Computed values

Ge8Sn4SeSTe10 in Cm | DFT-PBEsol | alloy formation enthalpy from the P3m1 parent compounds Ge4Sn2SeTe5 and Ge4Sn2STe5 0.450 meV atom⁻¹